Simulation summary

Task: estimate the r2SCAN+rVV10 result for CsNdS2 in No. 166.
Answer: shear modulus 26 GPa and Young's modulus (Y) 65 GPa

Q: What does r²SCAN give for AgCdSb in No. 216?
A: The shear modulus is 12 GPa and the Young's modulus (Y) is 34 GPa.

Task: estimate the r2SCAN+rVV10 result for monoclinic Gd2MoO6.
Answer: shear modulus 57 GPa and Young's modulus (Y) 148 GPa

Task: estimate the r²SCAN result for θ-Fe4Al13 in C2/m.
Answer: shear modulus 85 GPa and Young's modulus (Y) 207 GPa

Q: What does r²SCAN give for Magnéli phase V4O7?
A: The shear modulus is 88 GPa and the Young's modulus (Y) is 232 GPa.

Q: What does r2SCAN+rVV10 give for ScHfSb in I4/mmm?
A: The shear modulus is 47 GPa and the Young's modulus (Y) is 121 GPa.

Task: estimate the r²SCAN result for La2NiBi in No. 62.
Answer: shear modulus 28 GPa and Young's modulus (Y) 70 GPa

Task: estimate the r²SCAN result for MnAl2Si in No. 194.
Answer: shear modulus 86 GPa and Young's modulus (Y) 211 GPa

Task: estimate the r²SCAN result for Sr3LaMg4 in P4/mmm.
Answer: shear modulus 14 GPa and Young's modulus (Y) 35 GPa

Task: estimate the r²SCAN result for BaAlH5 in Pna21.
Answer: shear modulus 25 GPa and Young's modulus (Y) 63 GPa

Task: estimate the r2SCAN+rVV10 result for ordered LaI1.5Cl1.5 in No. 174.
Answer: shear modulus 18 GPa and Young's modulus (Y) 45 GPa

Task: estimate the r²SCAN result for Mn4Fe3Al in No. 47.
Answer: shear modulus 64 GPa and Young's modulus (Y) 158 GPa

Q: What does r²SCAN give for YHf2B6 in No. 191?
A: The shear modulus is 221 GPa and the Young's modulus (Y) is 499 GPa.

Task: estimate the r²SCAN result for NbPt in No. 51.
Answer: shear modulus 106 GPa and Young's modulus (Y) 277 GPa

Q: What does r²SCAN give for Ca2Ga2O5 in No. 46?
A: The shear modulus is 69 GPa and the Young's modulus (Y) is 178 GPa.

Task: estimate the r²SCAN result for Ca3Ag2Cl8 in No. 12.
Answer: shear modulus 8 GPa and Young's modulus (Y) 21 GPa

Q: What does r²SCAN give for BaGd2NiO5 in No. 71?
A: The shear modulus is 70 GPa and the Young's modulus (Y) is 180 GPa.

Q: What does r²SCAN give for Er2Hf2O7 pyrochlore?
A: The shear modulus is 106 GPa and the Young's modulus (Y) is 267 GPa.

Q: What does r2SCAN+rVV10 give for Rb4MgCl6 in No. 167?
A: The shear modulus is 12 GPa and the Young's modulus (Y) is 30 GPa.

Task: estimate the r²SCAN result for Hf6CN5 in No. 12.
Answer: shear modulus 177 GPa and Young's modulus (Y) 436 GPa

Task: estimate the r2SCAN+D4 result for ZrSeS in P3m1.
Answer: shear modulus 22 GPa and Young's modulus (Y) 54 GPa

Task: estimate the r²SCAN result for ordered Mg0.5Cd0.5Te in No. 115.
Answer: shear modulus 14 GPa and Young's modulus (Y) 37 GPa

Q: What does PBEsol give for FeB2 in Pnma?
A: The shear modulus is 249 GPa and the Young's modulus (Y) is 597 GPa.

Task: estimate the r²SCAN result for Pt5ZnAs in No. 123.
Answer: shear modulus 73 GPa and Young's modulus (Y) 196 GPa